When Ag replacing Mg in Cd3Mg2TeS4 in I-4m2 is calculated with the study of a defect (r2SCAN+rVV10, against HSE06's band edges, with one trapped carrier's self-interaction removed), the E_form (mid-gap Fermi level, growth conditions favoring the defect) is 0.41 eV and the defect formation energy at mid-gap on the lowest-energy site under the most favorable growth conditions is 0.41 eV.

We ran the study of a defect (r2SCAN+rVV10, against HSE06's band edges) on Li replacing Hg in cinnabar-type mercury selenide and found that its E_form (mid-gap Fermi level, growth conditions favoring the defect) is 0.32 eV.